Compound; Symmetry; Case; Theory; Remark; Result
Li3NbO4; I-43m; Hf substituting for Nb, 1 in 4; revTPSS; -; "total magnetization of the cell 1 μB; maximum site-projected spin moment 0.140 μB"
Sc3C2; R-3c; Hf substituting for Sc, 1 in 18; vdW-DF3-opt2; doubtful: the cells may differ in a second way, such as a distortion that only some of them made, so their differences needn't come from the stated change; near-Fermi-level density of states (DOS, window half-width ≈ 0.4 eV) 0.641 states/eV per atom
(10-11) ScYO3 surface; R-3, #148; 9.1 Å film; HSE03+SOC; -; computed Eg^dir 4.051 eV
AlPt3; P4/mbm, #127; substitutional zirconium on the aluminum site (Zr_{Al}), 1 in 8; vdW-DF-cx; -; near-Fermi-level density of states (DOS, window half-width ≈ 0.4 eV) 0.558 states/eV per atom
Hf3Si2; P4/mbm, #127; substitutional bismuth on the silicon site (Bi_{Si}), 1 in 12; optB86b-vdW; doubtful: it includes the strain energy of another functional's geometry; substitution energy 2.5 eV
Ca2AuO2Br; R-3m; -; r²SCAN; -; "cell length a 3.797 angstrom; cell length c 28.59 angstrom"
AuVZr2N; P4/mmm, #123; substitutional chromium on the vanadium site (Cr_{V}), 25% Cr; HSE; -; "near-Fermi-level density of states (DOS, window half-width ≈ 0.4 eV) 0.326 states/eV per atom; spin polarisation near the Fermi level 12.83 %; total magnetization of the cell 9.842 μB; maximum site-projected spin moment 2.898 μB"
Sn4HfSSe9; Cm, #8; two-dimensional (2D) nanosheet, 2 layers; HSE06+D3; -; computed Eg^dir 1.461 eV